Calculated properties

Task: estimate the r²SCAN result for Au4Si (C2221).
Answer: near-Fermi-level density of states (DOS, window half-width ≈ 0.2 eV) 0.101 states/eV per atom

Task: estimate the PBEsol result for the (100) surface of YTi2Ir2 (I4/mmm) (8.4 Å film).
Answer: near-Fermi-level density of states (DOS, window half-width ≈ 0.2 eV) 1.282 states/eV per atom

Task: estimate the r²SCAN result for ZrCu6Ga6 (C2/m, no. 12).
Answer: near-Fermi-level density of states (DOS, window half-width ≈ 0.4 eV) 0.246 states/eV per atom

Q: What does PET-MAD-S 1.6+D3(BJ) (machine-learned potential) give for CsRb2Ag3As2 (R-3m, no. 166)?
A: The volume is 30 Å3/atom.

Task: estimate the LDA result for the (101) face of Sc3Ru2Au (P4/mmm, no. 123) (film 12.3 angstroms in thickness) (remark: doubtful: it includes the strain energy of another functional's geometry).
Answer: surface energy γ 2.2 J/m2

Q: What does r²SCAN give for a (100) film of CaFe2SiP (about 8 Å thick, with Y for the outermost Ca) (remark: doubtful: this method may have relaxed the cell to another structure than the given one)?
A: The near-Fermi-level density of states (DOS, window half-width ≈ 0.2 eV) is 0.485 states/eV per atom, the spin polarization near the Fermi level is -30.45 % and the maximum site-projected spin moment is 2.651 μ_B.

Task: estimate the PBEsol result for Sc8SnGe3Se4 (R-3m, no. 166).
Answer: ΔE_f -1.2 eV atom⁻¹

Q: What does LAK give for an I-on-Se substitution (I_{Se}) (3-fold site) in Na2TaVSe4 (P-6m2, no. 187) (1 in every 16 substituted) (remark: doubtful)?
A: The total magnetization of the cell is 7.037 μ_B.

Task: estimate the PET-MAD-S 1.6 (machine-learned potential) result for ordered Sc0.875In0.125N (P4/mmm, no. 123).
Answer: bulk modulus K 196 GPa

Q: What does PBEsol give for a neutral Sr-site vacancy (V_{Sr}) in SrCa2Ga2 (P4/mbm, no. 127) (relative to the pure elements, supercell of 30 atoms) (remark: doubtful)?
A: The formation energy E_f is 1.1 eV.

Q: What does WC give for NbTa6W2 (Immm, no. 71)?
A: The near-Fermi-level density of states (DOS, window half-width ≈ 0.4 eV) is 1.071 states/eV per atom.

Q: What does PBEsol give for Mg3Y3PtCuZn (P3, no. 143)?
A: The near-Fermi-level density of states (DOS, window half-width ≈ 0.4 eV) is 0.777 states/eV per atom.

Q: What does PBEsol give for the (110) face of IrRh2Pt (P4/mmm, no. 123) (film 3.8 angstroms in thickness)?
A: The near-Fermi-level density of states (DOS, window half-width ≈ 0.2 eV) is 1.977 states/eV per atom.

Q: What does HSE06 give for neutral interstitial Cd (Cd_{i}) in ordered CdS0.4Se0.6 (I-4m2, no. 119) (30 atoms per supercell)?
A: The calculated largest eigenvalue gap in the neighborhood of the Fermi level is 0.700 eV and the calculated ε(lowest unoccupied) − ε(highest occupied) is 0.000 eV.

Q: What does r²SCAN give for a neutral As-site vacancy (V_{As}) in In2Ga2AsSb3 (Amm2, no. 38) (relative to the pure elements, supercell of 32 atoms)?
A: The formation energy E_f is 2.7 eV.

Q: What does PBEsol give for Ga4Se3S2 (C2/m, no. 12)?
A: The volume is 20 Å3/atom.